Computed values

tetragonal AgGaS2(110) surface, film 8.0 angstroms in thickness by PBEsol → surface energy 0.42 J/m2
trigonal TiCrAlC(10-10) surface (P-3m1), film 10.3 angstroms in thickness by r2SCAN (remark: doubtful: it includes the strain energy of another functional's geometry) → surface energy 2.94 J/m2
hexagonal HfWN2(11-20) surface (P-6m2), film 7.4 angstroms in thickness by SevenNet-l3i5 (machine-learned potential) → surface energy 1.62 J/m2
In2PSb (P3m1), (11-20) surface, 6.6 Å film by PET-OMat-S (machine-learned potential) → surface energy 0.35 J/m2
monoclinic PtNiGeSi(010) surface (P2_1/m), film 7.1 angstroms in thickness by PBEsol → surface energy 1.69 J/m2
NiAs-type ZrTe(10-10) surface, film 9.6 angstroms in thickness by PET-OMAD-S (machine-learned potential) → surface energy 0.75 J/m2
MnP-type PtSi(001) surface, film 11.8 angstroms in thickness by PW91 (remark: doubtful: it includes the strain energy of another functional's geometry) → surface energy 1.45 J/m2
MnP-type NiSi(100) surface (Pnma), film 5.1 angstroms in thickness by PBE → surface energy 2.23 J/m2
rutile VO2(001) surface (P4_2/mnm), film 4.3 angstroms in thickness by PBE → surface energy 1.41 J/m2
orthorhombic HfSnO4(100) surface (Cmmm), film 10.2 angstroms in thickness by PW91 (remark: doubtful: it includes the strain energy of another functional's geometry) → surface energy 0.99 J/m2
hexagonal NbSi2(0001) surface, film 4.4 angstroms in thickness by PBEsol → surface energy 2.41 J/m2
TiNbCN (R3m), (11-20) surface, 9.2 Å film by SevenNet-0 (machine-learned potential) → surface energy 2.39 J/m2
rock-salt TiN(001) surface (Fm-3m), film 12.6 angstroms in thickness by PBEsol → surface energy 1.46 J/m2
NiAl3 (P21/m), (010) surface, 8.6 Å film by WC (remark: doubtful: it includes the strain energy of another functional's geometry) → surface energy 1.26 J/m2
Nb4N5 (I4/m), (001) surface, 6.4 Å film by PBE → surface energy 1.22 J/m2
tetragonal YB2C2(101) surface (P4/mbm), film 7.3 angstroms in thickness by PBEsol → surface energy 2.13 J/m2